{"formula": "SiGe", "sg": "I-4m2", "xc": "PBEsol", "theoretical lowest direct band-gap energy E_dir [eV]": 0.464}
{"formula": "GaS", "case": "nanosheet", "xc": "PBEsol", "theoretical lowest direct band-gap energy E_dir [eV]": 2.735}
{"formula": "GeSc4Te7", "sg": "P-3m1", "xc": "rev-vdW-DF2", "theoretical lowest direct band-gap energy E_dir [eV]": 1.008}
{"formula": "GaB2N3", "sg": "P3m1", "xc": "HSE06", "theoretical lowest direct band-gap energy E_dir [eV]": 3.644}
{"formula": "ZnCdSeTe", "sg": "Pmm2", "case": "-2% biaxial strain in the (001) plane", "xc": "PBE", "theoretical lowest direct band-gap energy E_dir [eV]": 0.674}
{"formula": "BiSc2O4I", "sg": "P4/mmm", "xc": "HSE06", "theoretical lowest direct band-gap energy E_dir [eV]": 3.469}
{"formula": "ilmenite-type ZnGeO3", "sg": "R-3", "case": "at 4.5 GPa", "xc": "HSE06@PBE", "theoretical lowest direct band-gap energy E_dir [eV]": 4.696}
{"formula": "Al4P3As", "sg": "Amm2", "xc": "PBE", "theoretical lowest direct band-gap energy E_dir [eV]": 1.413}
{"formula": "SnGeSb4Te8", "case": "nanosheet", "xc": "HSE03", "theoretical lowest direct band-gap energy E_dir [eV]": 0.924}
{"formula": "GaScN2", "sg": "P-4m2", "xc": "PBE0", "theoretical lowest direct band-gap energy E_dir [eV]": 4.561}
{"formula": "TiZrBa2O6", "sg": "P4/mmm", "case": "-3% uniaxial strain along [110]", "xc": "PBEsol", "theoretical lowest direct band-gap energy E_dir [eV]": 2.318}
{"formula": "YGaAl4N6", "sg": "Cm", "xc": "LDA", "theoretical lowest direct band-gap energy E_dir [eV]": 2.972}
{"formula": "YInN2", "sg": "P4/nmm", "case": "+1.5% biaxial strain in the (001) plane", "xc": "LDA", "theoretical lowest direct band-gap energy E_dir [eV]": 0.754}
{"formula": "Mo2SeS3", "sg": "P3m1", "case": "+1.6% biaxial strain in the (0001) plane", "xc": "HSE06@PBE", "theoretical lowest direct band-gap energy E_dir [eV]": 1.539}
{"formula": "Al4TeSe2S", "sg": "P3m1", "xc": "LDA", "theoretical lowest direct band-gap energy E_dir [eV]": 1.343}
{"formula": "wurtzite ZnO", "xc": "HSE06+D3(BJ)", "theoretical lowest direct band-gap energy E_dir [eV]": 2.483, "measured": "band gap = 3.4 eV (0 K)"}